Relaxed structures from a DFT study of Cu on Si's site at the Si core of the Lomer edge dislocation in SiC (F-43m)

They can include metastable forms and reference structures, such as a clean host or a free molecule. Learned potentials proposed many of the starting structures, and made any amorphous part.

The defect in the dipole's cell (C280CuSi279, charge -2, net moment 1 μB), relaxed in r2SCAN:
560
Lattice="15.3561 -15.482 -1.5404 15.3562 15.482 1.5401 0 0 12.3218" pbc="T T T"
Si 15.311 -13.824 -0.002
C 13.911 -12.654 0
C 16.958 -12.73 0.001
Si 18.829 -9.455 -0.003
Si 15.747 -9.4 -0.001
Si 12.737 -9.318 0
Si 9.729 -9.205 0
C 20.437 -8.367 -0.002
C 14.275 -8.264 0
C 17.313 -8.307 0.001
C 8.189 -8.193 0
C 11.27 -8.206 0
Si 6.647 -5.151 -0.001
Si 9.722 -5.151 -0.002
Si 12.729 -5.063 -0.001
Si 15.728 -4.988 0
Si 18.82 -4.956 -0.001
Si 21.966 -4.89 -0.001
Si 25.123 -4.886 0
C 8.186 -4.171 -0.003
C 5.175 -4.056 -0.001
C 11.192 -4.049 -0.002
C 14.162 -3.902 0
C 17.215 -3.862 0
C 20.339 -3.795 0
C 26.747 -3.793 0
C 23.543 -3.697 0
Si 6.994 -0.999 -0.004
Si 9.309 -1.002 -0.004
Si 4.174 -0.668 0.014
Si 12.184 -0.66 -0.001
Si 1.122 -0.582 0
Si 15.245 -0.579 0
Si 18.353 -0.517 0
Si 28.731 -0.517 0
Si 21.549 -0.368 0
Si 25.537 -0.367 0
C 5.786 0.317 0.095
C 15.062 -14.91 1.541
Si 14.074 -11.566 1.54
Si 17.123 -11.638 1.539
C 18.757 -10.564 1.542
C 15.662 -10.491 1.541
C 12.677 -10.374 1.54
Si 8.188 -7.176 1.54
Si 11.271 -7.182 1.54
Si 14.285 -7.193 1.54
Si 17.324 -7.197 1.54
Si 20.438 -7.22 1.538
Si 23.545 -7.222 1.538
C 6.642 -6.173 1.539
C 9.735 -6.172 1.539
C 12.776 -6.114 1.539
C 15.787 -6.081 1.54
C 18.869 -6.081 1.54
C 21.989 -6.043 1.54
Si 8.183 -3.164 1.537
Si 5.244 -3.01 1.54
Si 11.115 -3.001 1.537
Si 14.034 -2.815 1.54
Si 17.094 -2.76 1.54
Si 20.255 -2.672 1.54
Si 26.832 -2.669 1.541
Si 23.544 -2.543 1.54
C 6.769 -2.056 1.542
C 9.595 -2.033 1.533
C 3.905 -1.776 1.549
C 12.444 -1.751 1.539
C 15.465 -1.669 1.54
C 18.559 -1.613 1.54
C 28.523 -1.614 1.541
C 21.77 -1.483 1.54
C 25.314 -1.483 1.541
Si 6.178 1.391 1.512
Si 10.134 1.445 1.536
Si 3.04 1.587 1.534
Si 13.327 1.601 1.538
Si 16.418 1.662 1.54
Si 19.439 1.757 1.54
Si 27.648 1.757 1.54
Si 22.255 2.084 1.54
Si 24.833 2.084 1.54
C 8.236 2.401 1.538
C 11.609 2.657 1.54
C 14.77 2.757 1.541
C 17.819 2.829 1.54
C 20.703 3.047 1.541
C 26.385 3.047 1.54
C 23.544 3.321 1.54
Si 6.631 5.912 1.527
Si 9.771 5.945 1.539
Si 12.911 6.042 1.541
Si 15.989 6.087 1.54
Si 18.997 6.165 1.54
Si 22.004 6.278 1.54
C 8.193 7.101 1.539
C 11.313 7.138 1.546
C 14.425 7.18 1.542
C 17.459 7.219 1.541
C 20.463 7.276 1.54
Si 18.996 10.417 1.54
Si 12.914 10.534 1.541
Si 16.001 10.496 1.54
C 14.514 11.621 1.541
C 17.561 11.573 1.541
C 4.756 2.647 1.55
Si 15.314 -13.823 3.081
C 13.914 -12.654 3.081
C 16.964 -12.729 3.081
Si 18.827 -9.451 3.081
Si 15.747 -9.399 3.081
Si 12.737 -9.318 3.08
Si 9.729 -9.204 3.08
C 20.434 -8.363 3.081
C 14.275 -8.263 3.081
C 17.312 -8.306 3.081
C 8.189 -8.193 3.08
C 11.271 -8.206 3.08
Si 6.65 -5.154 3.08
Si 9.725 -5.155 3.08
Si 12.731 -5.064 3.08
Si 15.729 -4.988 3.081
Si 18.821 -4.956 3.081
Si 21.966 -4.89 3.081
Si 25.122 -4.886 3.081
C 8.19 -4.175 3.08
C 5.176 -4.061 3.082
C 11.195 -4.05 3.079
C 14.164 -3.903 3.08
C 17.216 -3.862 3.081
C 20.34 -3.796 3.081
C 26.747 -3.793 3.081
C 23.543 -3.697 3.081
Si 7.025 -1.037 3.078
Si 9.328 -1.028 3.078
Si 4.174 -0.684 3.079
Si 12.191 -0.67 3.08
Si 1.126 -0.586 3.079
Si 15.247 -0.581 3.08
Si 18.354 -0.517 3.081
Si 28.733 -0.517 3.08
Si 21.55 -0.368 3.081
Si 25.538 -0.367 3.081
C 5.885 0.375 3.098
C 10.482 0.38 3.08
C 2.79 0.508 3.081
C 13.579 0.516 3.08
C 16.666 0.575 3.081
C 19.762 0.671 3.081
C 27.324 0.671 3.081
C 22.725 1.066 3.081
C 24.362 1.067 3.081
Si 8.201 3.558 3.07
Si 4.904 3.747 3.077
Si 11.472 3.761 3.079
Si 14.611 3.851 3.08
Si 17.66 3.918 3.081
Si 20.611 4.1 3.081
Si 26.479 4.1 3.08
Si 23.545 4.288 3.081
C 6.601 4.768 3.078
C 9.791 4.786 3.082
C 12.979 4.923 3.081
C 16.072 4.993 3.081
C 19.057 5.108 3.081
C 22.015 5.27 3.081
C 25.074 5.27 3.081
Si 11.303 8.278 3.082
Si 14.41 8.291 3.081
Si 17.446 8.289 3.08
Si 20.461 8.301 3.08
C 9.744 9.442 3.081
C 12.868 9.41 3.082
C 15.944 9.399 3.081
C 18.954 9.364 3.08
Si 14.636 12.724 3.081
Si 17.686 12.657 3.085
C 16.257 13.807 3.082
C 15.062 -14.91 4.621
Si 14.074 -11.566 4.622
Si 17.123 -11.638 4.623
C 18.757 -10.564 4.62
C 15.662 -10.491 4.621
C 12.676 -10.374 4.621
Si 8.189 -7.177 4.621
Si 11.272 -7.183 4.621
Si 14.285 -7.193 4.621
Si 17.324 -7.197 4.622
Si 20.438 -7.22 4.624
Si 23.545 -7.222 4.623
C 6.643 -6.174 4.621
C 9.737 -6.174 4.621
C 12.776 -6.114 4.621
C 15.787 -6.082 4.621
C 18.869 -6.081 4.622
C 21.989 -6.043 4.621
Si 8.186 -3.169 4.621
Si 5.248 -3.015 4.621
Si 11.119 -3.007 4.621
Si 14.036 -2.817 4.621
Si 17.094 -2.76 4.621
Si 20.255 -2.672 4.621
Si 26.832 -2.669 4.621
Si 23.544 -2.543 4.621
C 6.769 -2.051 4.621
C 9.6 -2.041 4.621
C 3.921 -1.766 4.621
C 12.446 -1.754 4.621
C 15.465 -1.67 4.621
C 18.559 -1.613 4.621
C 28.526 -1.614 4.621
C 21.77 -1.483 4.621
C 25.315 -1.483 4.621
Si 6.224 1.422 4.621
Si 10.138 1.437 4.621
Si 3.047 1.591 4.621
Si 13.326 1.6 4.621
Si 16.417 1.662 4.621
Si 19.439 1.757 4.621
Si 27.649 1.757 4.621
Si 22.255 2.084 4.621
Si 24.834 2.084 4.621
C 8.204 2.406 4.621
C 4.773 2.652 4.621
C 11.602 2.656 4.621
C 14.767 2.757 4.621
C 17.818 2.829 4.621
C 20.702 3.047 4.621
C 26.386 3.048 4.621
C 23.544 3.321 4.621
Si 6.627 5.924 4.621
Si 9.76 5.938 4.621
Si 12.907 6.039 4.621
Si 15.986 6.086 4.621
Si 18.996 6.165 4.621
Si 22.004 6.278 4.621
C 8.19 7.103 4.621
C 11.306 7.131 4.621
C 14.421 7.178 4.621
C 17.457 7.217 4.621
C 20.463 7.276 4.62
Si 18.996 10.413 4.621
Si 12.914 10.535 4.621
Si 15.999 10.492 4.622
C 14.515 11.621 4.621
C 17.559 11.568 4.624
C 5.885 0.374 6.143
Si 15.311 -13.824 6.163
C 13.911 -12.654 6.161
C 16.958 -12.73 6.161
Si 18.829 -9.455 6.165
Si 15.747 -9.399 6.162
Si 12.737 -9.318 6.162
Si 9.729 -9.204 6.161
C 20.437 -8.367 6.164
C 14.275 -8.263 6.161
C 17.313 -8.307 6.161
C 8.189 -8.192 6.162
C 11.271 -8.206 6.162
Si 6.65 -5.154 6.162
Si 9.726 -5.155 6.162
Si 12.731 -5.064 6.162
Si 15.729 -4.988 6.162
Si 18.821 -4.956 6.162
Si 21.967 -4.89 6.162
Si 25.123 -4.887 6.161
C 8.191 -4.175 6.161
C 5.176 -4.062 6.16
C 11.195 -4.051 6.163
C 14.164 -3.903 6.162
C 17.216 -3.862 6.161
C 20.34 -3.796 6.161
C 26.747 -3.793 6.161
C 23.543 -3.697 6.161
Si 7.025 -1.037 6.164
Si 9.328 -1.028 6.164
Si 4.174 -0.684 6.163
Si 12.191 -0.67 6.162
Si 1.126 -0.586 6.163
Si 15.247 -0.581 6.162
Si 18.354 -0.517 6.161
Si 28.733 -0.517 6.161
Si 21.55 -0.368 6.161
Si 25.538 -0.367 6.161
C 10.482 0.38 6.162
C 2.79 0.508 6.161
C 13.579 0.517 6.161
C 16.666 0.575 6.161
C 19.762 0.671 6.161
C 27.324 0.671 6.161
C 22.725 1.066 6.161
C 24.362 1.067 6.161
Si 8.201 3.558 6.172
Si 4.904 3.747 6.166
Si 11.473 3.761 6.163
Si 14.611 3.851 6.162
Si 17.66 3.919 6.161
Si 20.611 4.101 6.161
Si 26.479 4.1 6.161
Si 23.545 4.288 6.161
C 6.601 4.767 6.164
C 9.791 4.786 6.16
C 12.979 4.923 6.161
C 16.072 4.993 6.161
C 19.057 5.108 6.161
C 22.015 5.27 6.161
C 25.074 5.27 6.161
Si 11.303 8.278 6.16
Si 14.409 8.289 6.161
Si 17.446 8.287 6.161
Si 20.461 8.3 6.161
C 9.744 9.442 6.161
C 12.868 9.409 6.16
C 15.942 9.396 6.161
C 18.954 9.362 6.161
Si 14.637 12.723 6.161
Si 17.689 12.657 6.161
C 16.262 13.808 6.161
C 15.051 -14.912 7.701
Si 14.072 -11.566 7.703
Si 17.122 -11.642 7.707
C 18.758 -10.569 7.698
C 15.66 -10.492 7.701
C 12.675 -10.374 7.701
Si 8.188 -7.176 7.702
Si 11.271 -7.182 7.702
Si 14.285 -7.194 7.702
Si 17.325 -7.199 7.702
Si 20.438 -7.222 7.704
C 6.642 -6.173 7.703
C 9.735 -6.172 7.703
C 12.776 -6.114 7.702
C 15.787 -6.082 7.702
C 18.869 -6.082 7.702
C 21.99 -6.044 7.702
Si 8.183 -3.165 7.704
Si 5.244 -3.01 7.702
Si 11.115 -3.001 7.705
Si 14.034 -2.815 7.702
Si 17.094 -2.76 7.702
Si 20.255 -2.672 7.702
Si 26.832 -2.669 7.701
Si 23.544 -2.543 7.701
C 6.769 -2.057 7.699
C 9.596 -2.034 7.708
C 3.905 -1.776 7.693
C 12.444 -1.752 7.703
C 15.465 -1.669 7.702
C 18.559 -1.613 7.701
C 28.523 -1.614 7.701
C 21.77 -1.483 7.701
C 25.314 -1.483 7.701
Si 6.178 1.391 7.73
Si 10.134 1.445 7.706
Si 3.04 1.587 7.708
Si 13.327 1.602 7.703
Si 16.418 1.662 7.702
Si 19.439 1.757 7.702
Si 27.648 1.757 7.702
Si 22.255 2.084 7.701
Si 24.833 2.084 7.702
C 8.236 2.401 7.704
C 4.756 2.647 7.692
C 11.609 2.657 7.702
C 14.77 2.757 7.701
C 17.819 2.829 7.701
C 20.703 3.047 7.701
C 26.385 3.048 7.701
C 23.544 3.321 7.701
Si 6.631 5.912 7.715
Si 9.771 5.945 7.703
Si 12.911 6.042 7.701
Si 15.988 6.087 7.702
Si 18.997 6.165 7.702
Si 22.005 6.278 7.702
C 8.193 7.101 7.703
C 11.312 7.138 7.696
C 14.425 7.18 7.701
C 17.459 7.218 7.701
C 20.464 7.276 7.702
Si 18.996 10.412 7.701
Si 12.914 10.533 7.701
Si 15.999 10.492 7.7
C 14.515 11.62 7.701
C 17.559 11.568 7.698
C 5.786 0.317 9.147
Si 15.305 -13.823 9.242
C 13.903 -12.655 9.242
C 16.937 -12.738 9.242
Si 18.831 -9.462 9.242
Si 15.748 -9.4 9.242
Si 12.737 -9.318 9.242
Si 9.729 -9.205 9.242
C 20.437 -8.368 9.242
C 14.275 -8.264 9.242
C 17.314 -8.31 9.242
C 8.189 -8.193 9.242
C 11.27 -8.206 9.242
Si 6.647 -5.151 9.243
Si 9.722 -5.151 9.244
Si 12.729 -5.063 9.243
Si 15.728 -4.988 9.242
Si 18.82 -4.956 9.242
Si 21.967 -4.89 9.242
Si 25.123 -4.887 9.242
C 8.186 -4.171 9.245
C 5.175 -4.056 9.243
C 11.193 -4.049 9.244
C 14.162 -3.902 9.242
C 17.215 -3.862 9.242
C 20.339 -3.795 9.242
C 26.747 -3.793 9.241
C 23.543 -3.697 9.242
Si 6.994 -0.999 9.245
Si 9.309 -1.002 9.246
Si 4.174 -0.667 9.228
Si 12.184 -0.66 9.243
Si 1.122 -0.582 9.242
Si 15.245 -0.579 9.242
Si 18.353 -0.516 9.242
Si 28.731 -0.517 9.242
Si 21.549 -0.367 9.242
Si 25.537 -0.367 9.242
C 10.488 0.389 9.245
C 2.764 0.501 9.24
C 13.583 0.517 9.242
C 16.668 0.575 9.242
C 19.762 0.671 9.242
C 27.32 0.67 9.241
C 22.724 1.066 9.241
C 24.361 1.067 9.241
Si 11.486 3.766 9.245
Si 14.617 3.852 9.243
Si 17.663 3.919 9.242
Si 20.612 4.101 9.242
Si 26.478 4.1 9.242
Si 23.545 4.288 9.242
C 9.816 4.808 9.229
C 12.991 4.928 9.24
C 16.077 4.994 9.241
C 19.059 5.109 9.242
C 22.016 5.27 9.242
C 25.074 5.27 9.242
Si 8.191 8.259 9.244
Si 11.305 8.277 9.241
Si 14.411 8.291 9.241
Si 17.447 8.289 9.242
Si 20.461 8.301 9.242
C 9.745 9.442 9.242
C 12.869 9.409 9.241
C 15.945 9.4 9.242
C 18.954 9.364 9.242
Si 14.636 12.724 9.241
Si 17.686 12.657 9.237
C 16.257 13.806 9.241
Si 8.249 3.535 9.27
Si 4.908 3.704 9.261
C 6.613 4.745 9.252
C 15.051 -14.912 10.782
Si 14.072 -11.566 10.781
Si 17.122 -11.642 10.777
C 18.758 -10.568 10.785
C 15.66 -10.492 10.782
C 12.675 -10.374 10.782
Si 8.187 -7.176 10.782
Si 11.271 -7.182 10.782
Si 14.285 -7.194 10.782
Si 17.325 -7.199 10.781
Si 20.438 -7.222 10.78
C 6.641 -6.173 10.782
C 9.735 -6.173 10.782
C 12.776 -6.114 10.782
C 15.787 -6.082 10.782
C 18.869 -6.082 10.781
C 21.99 -6.044 10.781
Si 8.175 -3.153 10.782
Si 5.242 -2.999 10.782
Si 11.11 -2.996 10.782
Si 14.032 -2.813 10.782
Si 17.093 -2.759 10.782
Si 20.255 -2.671 10.782
Si 26.832 -2.669 10.782
Si 23.544 -2.543 10.782
C 6.762 -2.038 10.782
C 9.59 -2.027 10.782
C 3.912 -1.758 10.782
C 12.442 -1.749 10.782
C 15.464 -1.669 10.782
C 18.559 -1.613 10.782
C 28.522 -1.614 10.782
C 21.77 -1.483 10.782
C 25.314 -1.483 10.782
Cu 6.329 1.47 10.782
Si 10.148 1.493 10.782
Si 3.04 1.591 10.782
Si 13.337 1.609 10.782
Si 16.423 1.664 10.782
Si 19.441 1.758 10.782
Si 27.644 1.757 10.782
Si 22.255 2.084 10.782
Si 24.832 2.084 10.782
C 8.453 2.456 10.782
C 4.645 2.651 10.782
C 11.652 2.659 10.782
C 14.784 2.758 10.782
C 17.824 2.829 10.782
C 20.704 3.047 10.782
C 26.382 3.048 10.782
C 23.543 3.321 10.782
Si 6.632 5.908 10.782
Si 9.773 5.94 10.782
Si 12.914 6.042 10.782
Si 15.99 6.087 10.782
Si 18.998 6.165 10.782
Si 22.004 6.278 10.782
C 8.195 7.1 10.782
C 11.314 7.137 10.782
C 14.427 7.181 10.782
C 17.46 7.219 10.782
C 20.464 7.276 10.782
Si 18.996 10.417 10.783
Si 12.915 10.534 10.782
Si 16.002 10.495 10.782
C 14.514 11.621 10.782
C 17.561 11.573 10.782
C 10.488 0.389 12.319
C 2.764 0.501 12.324
C 13.583 0.517 12.321
C 16.668 0.575 12.322
C 19.762 0.671 12.322
C 27.319 0.67 12.322
C 22.724 1.066 12.322
C 24.361 1.067 12.322
Si 8.249 3.535 12.294
Si 4.908 3.705 12.303
Si 11.486 3.766 12.319
Si 14.617 3.852 12.321
Si 17.663 3.919 12.322
Si 20.612 4.101 12.322
Si 26.478 4.1 12.322
Si 23.545 4.288 12.322
C 6.613 4.745 12.312
C 9.816 4.808 12.335
C 12.991 4.928 12.324
C 16.077 4.994 12.323
C 19.059 5.109 12.322
C 22.016 5.27 12.322
C 25.074 5.27 12.322
Si 8.191 8.259 12.32
Si 11.305 8.277 12.323
Si 14.411 8.291 12.323
Si 17.447 8.289 12.322
Si 20.46 8.301 12.322
C 9.745 9.442 12.322
C 12.869 9.41 12.323
C 15.945 9.4 12.322
C 18.954 9.365 12.322
Si 14.636 12.725 12.322
Si 17.692 12.668 12.322
C 16.255 13.808 12.322
